With TM, we obtain for a neutral C-on-Ge antisite in Sn2Si4C5Ge [P2] (48-atom cell) a calculated widest gap near the Fermi level of 0.622 eV and a calculated gap between filled and empty levels of 0.622 eV.
Calculations on CrHf2N4Zr [Pmmm] with AM05 yield a magnetic moment of 0.3 μB per atom.
With r²SCAN, we obtain for a Pd atom occupying a Cd lattice site in CdCu2S4Si [Pmn21] (site fraction 1/4) a lattice constant a of 7.592 Å, a lattice constant b of 6.352 Å, a lattice constant c of 6.244 Å, a mean distance from the doped site to its 4 nearest neighbours of 2.449 Å and a change in volume per atom of -1.557 %.
With PET-OMat-S (machine-learned potential), we obtain for a neutral Ni-on-Si antisite (next to 5 Ni, 2 Ru and 6 Si) in RuNi3Si4 [R3] (32-atom cell, from the pure elements) a formation energy of -0.4 eV.
Calculations on a Ge atom occupying a Si lattice site in RuSi2Ta2 [C2/m] (site fraction 1/12) with r²SCAN yield a substitution energy of 0.9 eV.
Calculations on Pt2Rh5 [I4/mmm] with PBEsol yield a density of states within about 0.2 eV of the Fermi level of 1.448 states/eV per atom.
Calculations on BiGaSr [Pnma] with r2SCAN+SOC yield a density of states within about 0.4 eV of the Fermi level of 0.191 states/eV per atom.
Calculations on the (100) face of Cr2O8ScY [I-4m2] (t_film = 10.4 Å) with PET-OMat-S (machine-learned potential) yield a surface energy of 0.4 J/m².